{"compound": "hexagonal gallium(III) nitride", "system": "nearest-neighbor P_{N}–Mg_{Ga} pair, charge 0, spin 1/2, about C3v symmetry, nucleus: Ga with 4 N at 1.94 to 1.95 Å, 4.6 Å from the atom with the most spin, mean of 6 alike", "method": "DD-PBE0 on HSE06 geometries", "remark": "the isotropic part lacks core polarization", "gallium-69 contact hyperfine constant [MHz]": -6.72, "Ga-69 dipolar hyperfine constant A_dip (A∥ = A_iso + 2A_dip) [MHz]": 0.87}